Calculated properties

orthorhombic ScLuS2Br2 (Pmm2, No. 25) by r2SCAN+D3(BJ) → mean atomic volume 26.5 Å^3/atom
orthorhombic Sc3CP (Cmcm, No. 63), (1 1 0) slab, slab thickness = 13.3 Å by hybrid DFT (HSE06) → calculated band gap Eg 0.00 eV
monoclinic IrMgO4 (P2_1/c, No. 14) by DFT (r2SCAN) → formation energy -1.44 eV per atom
tetragonal Ni4Co2FeMn (P4/mmm, No. 123), Ru_Co defect (next to 4 Mn and 8 Ni), 1/8 substitution by DFT (r2SCAN) (remark: doubtful) → total spin moment per cell 49.56 Bohr magnetons
orthorhombic HfB (Cmcm, No. 63), (1 0 0) slab, slab thickness = 10.5 Å by hybrid DFT (HSE06) → WF 3.74 eV
InGaAlN2P (C2) by DFT (PBEsol) (remark: doubtful: it relaxed to a cell whose proportions differ from the given one's by over 8%) → formation energy -0.37 eV per atom
SnSi10C (Pm), P substituting for Si (site 10 of 10), 1 in 40 by GAM (remark: doubtful: it includes the strain energy of another functional's geometry) → energy of substitution 0.08 eV
trigonal Pt2YSrP2 (P-3m1, No. 164), B_i⁰ defect, 24-atom cell, chemical potentials of the pure elements by DFT-LDA (remark: doubtful: it includes the strain energy of another functional's geometry) → ΔEf 1.41 eV
Pt2AgGa2 (P4/mbm) by TASK → DOS within ~0.2 eV of EF 0.196 states/eV per atom
V2GaC (P63/mmc), (10-10) surface, 7.5 Å film by DFT (PBEsol) → DOS within ~0.2 eV of EF 0.845 states/eV per atom
rhombohedral AmRbO2F2 (R-3m, No. 166), (11-20) slab, slab thickness = 8.5 Å by LDA+U → net magnetic moment μ 0.67 μB per atom
hexagonal Zr2S (P6_3/mmc, No. 194), Kr_i⁰ defect, S-rich limit, 24-atom supercell by DFT (r2SCAN) → ΔEf 7.72 eV
CaCoC2O6 (R-3), neutral C vacancy, 40-atom cell by r2SCAN+rVV10 (remark: doubtful: the moment doesn't fit the electron count, so bands are partly filled on this k-mesh) → total spin moment per cell 14.24 Bohr magnetons, largest atomic spin magnetic moment 2.737 Bohr magnetons
orthorhombic Cu2CaO3 (Pmmn, No. 59) by DFT (PBEsol) (remark: doubtful: the average over energy may be far from the value at the Fermi level itself, and can even change the other way) → DOS within ~0.4 eV of EF 0.279 states/eV per atom
hexagonal SnIn5Sr3Ba2 (P-6m2, No. 187), Vac_Sr⁰ defect (5-fold site), 33-atom cell, chemical potentials of the pure elements by DFT (PBEsol) → ΔEf 2.01 eV
In7Sn3 (P63mc) by DFT (PBEsol) → lattice parameter a 10.25 Å, cell parameter along the c axis 5.876 Å
tetragonal RuHf2Si2 (P4/mbm, No. 127) by DFT (PBEsol) → DOS within ~0.4 eV of EF 0.411 states/eV per atom
Y4N3 (R-3m), (11-20) surface, 3.5 Å film by DFT (r2SCAN) → WF 2.86 eV
tetragonal Sn3AlIr4La2 (P-4m2, No. 115), H_i⁰ defect, simulation box of 30 atoms by HSE12 → DOS within ~0.4 eV of EF 0.425 states/eV per atom
Ca6O5F (C2/m) by DFT (r2SCAN) → DOS within ~0.4 eV of EF 0.192 states/eV per atom
tetragonal In5Ti2 (P4/mbm, No. 127), (1 0 0) slab, slab thickness = 5.0 Å by v2-sregTM → WF 3.96 eV
triclinic Al8Cu3Co3 (P-1, No. 2), Vac_Co⁰ defect (13-fold site), simulation box of 28 atoms by hybrid DFT (HSE06) (remark: doubtful: the average over energy may be far from the value at the Fermi level itself, and can even change the other way) → DOS within ~0.4 eV of EF 0.266 states/eV per atom
Ti2Ru3Sb2 (R3m), (11-20) surface, 4.4 Å film by N12 (remark: doubtful: the gap is so narrow that the bands may be crossed or inverted) → calculated min. direct gap 0.213 eV
cubic Al7Au (Fm-3m, No. 225), In_Al defect (next to 12 Al), 1/56 substitution by HSE12s+SOC (remark: doubtful) → DOS within ~0.4 eV of EF 0.318 states/eV per atom
monoclinic Cu2KRb3P2 (Pm, No. 6), Vac_Rb⁰ defect (site 3 of 3), 32-atom cell, chemical potentials of the pure elements by DFT (PBEsol) → ΔEf 0.81 eV
tetragonal SnCs2Cl4Br2 (I4/mmm, No. 139), Cu_i⁰ defect, 36-atom cell, chemical potentials of the pure elements by DFT (r2SCAN) → ΔEf 1.38 eV
hexagonal NiMg5 (P-62m, No. 189) by sX-LDA → DOS within ~0.4 eV of EF 0.341 states/eV per atom
InSiS3 (P-31m), sheet, 3 layers by HSE06+D3 → calculated band gap Eg 2.55 eV
Co4Cu, (110) film, about 12 Å thick ({210} on the underlying cubic axes) by hybrid DFT (HSE06) → calculated band gap Eg 0.00 eV
trigonal In2AgNiPd (P3m1, No. 156) by hybrid DFT (HSE06) → calculated band gap Eg 0.00 eV
MnHfAs2O8 (I-4m2), neutral As vacancy (site 2 of 2), 36-atom cell by hybrid DFT (HSE06) (remark: not the ground state; doubtful) → calculated largest energy gap near the Fermi level 1.599 eV, calculated highest occupied to lowest unoccupied eigenvalue gap 0.040 eV, total spin moment per cell 10 Bohr magnetons, largest atomic spin magnetic moment 4.278 Bohr magnetons
beta-Y2NCl3, I_Cl defect (site 2 of 3), 1/18 substitution by RS-DDH → calculated largest energy gap near the Fermi level 3.812 eV, calculated highest occupied to lowest unoccupied eigenvalue gap 3.812 eV